Calculated properties

added boron atom in amorphous WN, in one cell, at the highest saddle of the easiest endless path, with nearby atoms N 1.43, W 2.11, W 2.43, W 2.55, W 2.59, W 2.69 Å away by DFT-r2SCAN (remark: a learned potential made the glass) -> imaginary frequency of B with host atoms frozen, lowest of three modes 238 cm^-1, middle of the three B normal-mode frequencies in a rigid host 434 cm^-1, vibration frequency of the stiffest of the three boron modes in a static host 873 cm^-1